DFT results

Cr2Al3 [P4132], (001) surface, 8.1 Å film; PBEsol (remark: doubtful); electronic density of states near the Fermi level (within about 0.2 eV) 0.769 states/eV per atom; maximum spin magnetic moment on a single atom 1.885 Bohr magnetons
BaGePRh<sub>2</sub> (100) [I4mm, no. 107], 4.0 Å film; HSE06 (remark: doubtful); electronic density of states near the Fermi level (within about 0.2 eV) 0.468 states/eV per atom
Bi<sub>2</sub>HgSn<sub>2</sub> [P-1, no. 2]; r2SCAN; electronic density of states near the Fermi level (within about 0.2 eV) 0.439 states/eV per atom
InMgSr<sub>3</sub> (010) [Cmcm, no. 63], 11.0 Å film; optPBE-vdW; electronic density of states near the Fermi level (within about 0.2 eV) 0.809 states/eV per atom
Al<sub>5</sub>CuNi<sub>4</sub> [P4/mmm, no. 123]; HSE06; electronic density of states near the Fermi level (within about 0.2 eV) 0.272 states/eV per atom
CN<sub>3</sub>Ti<sub>6</sub> (001) [P2<sub>1</sub>/m, no. 11], 8.3 Å film; rVV10; electronic density of states near the Fermi level (within about 0.2 eV) 0.656 states/eV per atom
AuBaGa<sub>2</sub>Zn [I-4m2, no. 119]; N12; electronic density of states near the Fermi level (within about 0.2 eV) 0.633 states/eV per atom
diiron silicide (Fe<sub>2</sub>Si) [P-3m1, no. 164]; HSE06; electronic density of states near the Fermi level (within about 0.2 eV) 0.334 states/eV per atom; near-E<sub>F</sub> spin polarization -24.05 %; maximum spin magnetic moment on a single atom 2.980 Bohr magnetons
As<sub>2</sub>LaNi (100) [P4/nmm, no. 129], 4.0 Å film; HSE12; electronic density of states near the Fermi level (within about 0.2 eV) 0.246 states/eV per atom
Ag<sub>2</sub>Nb<sub>3</sub>Se<sub>6</sub>Te (010) [Amm2, no. 38], 10.2 Å film; r2SCAN (remark: doubtful); electronic density of states near the Fermi level (within about 0.2 eV) 0.286 states/eV per atom
IrPd<sub>2</sub>Te<sub>6</sub> (10-10) [P-31m, no. 162], 6.2 Å film; r2SCAN+SOC; electronic density of states near the Fermi level (within about 0.2 eV) 0.753 states/eV per atom
Mo<sub>8</sub>TaW<sub>3</sub> (001) [Immm, no. 71], 4.7 Å film; r2SCAN (remark: doubtful); electronic density of states near the Fermi level (within about 0.2 eV) 1.820 states/eV per atom
Si<sub>2</sub>Ta<sub>2</sub>Ti (100) [P4/mbm, no. 127], 6.6 Å film; HSE06; electronic density of states near the Fermi level (within about 0.2 eV) 0.648 states/eV per atom
CoGa<sub>3</sub>Ni<sub>2</sub> (101) [P4/mmm, no. 123], 10.7 Å film; r2SCAN+rVV10; electronic density of states near the Fermi level (within about 0.2 eV) 0.515 states/eV per atom
LiSnS2 [R-3m], (10-10) surface, 5.4 Å film; r2SCAN; electronic density of states near the Fermi level (within about 0.2 eV) 0.108 states/eV per atom
AgAuMn (110) [I4mm, no. 107], 7.1 Å film; PBEsol; electronic density of states near the Fermi level (within about 0.2 eV) 0.567 states/eV per atom; near-E<sub>F</sub> spin polarization -27.72 %; maximum spin magnetic moment on a single atom 4.090 Bohr magnetons
AlCuRh<sub>2</sub> [Fm-3m, no. 225]; WC; electronic density of states near the Fermi level (within about 0.2 eV) 1.003 states/eV per atom; average v<sub>F</sub> 3.416 10⁵ m/s
Ni<sub>3</sub>Sc<sub>2</sub>Y (110) [P4/mmm, no. 123], 6.8 Å film; LDA (remark: doubtful); electronic density of states near the Fermi level (within about 0.2 eV) 0.770 states/eV per atom
HfZrGa2 [I-4m2]; r2SCAN; electronic density of states near the Fermi level (within about 0.2 eV) 0.466 states/eV per atom
Al<sub>3</sub>Hf<sub>3</sub>IrSi<sub>2</sub> [P-62m, no. 189]; HSE06; electronic density of states near the Fermi level (within about 0.2 eV) 0.417 states/eV per atom
PdPt<sub>2</sub> (110) [I4/mmm, no. 139], 3.9 Å film; LDA (remark: doubtful); electronic density of states near the Fermi level (within about 0.2 eV) 1.889 states/eV per atom
S<sub>4</sub>Ta<sub>3</sub> (0001) [P6<sub>3</sub>/m, no. 176], 5.0 Å film; PBEsol; electronic density of states near the Fermi level (within about 0.2 eV) 0.402 states/eV per atom
AuNiSn<sub>3</sub> (110) [P2<sub>1</sub>/c, no. 14], 9.2 Å film; r2SCAN; electronic density of states near the Fermi level (within about 0.2 eV) 0.353 states/eV per atom
Y4InSe3 [I4/mmm]; BEEF-vdW; electronic density of states near the Fermi level (within about 0.2 eV) 0.293 states/eV per atom
RuCo2Ni2Al5 [Amm2], (010) surface, 8.0 Å film; vdW-DF2; electronic density of states near the Fermi level (within about 0.2 eV) 0.642 states/eV per atom; near-E<sub>F</sub> spin polarization 0.29 %; maximum spin magnetic moment on a single atom 0.076 Bohr magnetons
GeNiV (001) [P2<sub>1</sub>/m, no. 11], 6.7 Å film; BLYP; electronic density of states near the Fermi level (within about 0.2 eV) 0.704 states/eV per atom
BaCaZn, (100) film, about 14 Å thick (on the ordered crystal's own axes), with Cd for the outermost Ca; r2SCAN; electronic density of states near the Fermi level (within about 0.2 eV) 0.944 states/eV per atom
AuBaPd<sub>2</sub> (10-10) [R-3m, no. 166], 4.0 Å film; r2SCAN+SOC; electronic density of states near the Fermi level (within about 0.2 eV) 0.442 states/eV per atom
Ge<sub>4</sub>Hf<sub>2</sub>Mo<sub>3</sub> (010) [P2<sub>1</sub>/c, no. 14], 10.2 Å film; r2SCAN+D3(BJ); electronic density of states near the Fermi level (within about 0.2 eV) 0.504 states/eV per atom
AlCu<sub>2</sub>Pt (010) [C2/m, no. 12], 4.2 Å film; PBEsol; electronic density of states near the Fermi level (within about 0.2 eV) 0.668 states/eV per atom
Ti2NbIn [P4/mmm], (110) surface, 4.7 Å film; PBEsol; electronic density of states near the Fermi level (within about 0.2 eV) 1.414 states/eV per atom
MoV<sub>5</sub> (110) [C2/m, no. 12], 11.0 Å film; PBEsol; electronic density of states near the Fermi level (within about 0.2 eV) 1.524 states/eV per atom